Simulation summary

Crystal & Case & Theory & Remark & Ta···N separation of the attacked centre and the leaving atom [Å] & Ta–Br distance (attacked atom to the molecule's Br) [Å] & d(Br_molecule–H_transferred) [Å] & Distance between the leaving N and the transferred H [Å] \\
\hline
amorphous-phase Ta3N5 & reaction Ta-N + HBr → Ta-Br + H-N of one molecule with one Ta-N bond, at one 2.12 Å bond picked as typical, with the attacked Ta bonded to 6 N, and the leaving N to 4 Ta at angles of 88°, 99° and 171° to the bond, in the product & r2SCAN+rVV10 & a learned potential made the glass; other bonds change too & 3.46 & 2.48 & 3.82 & 1.03 \\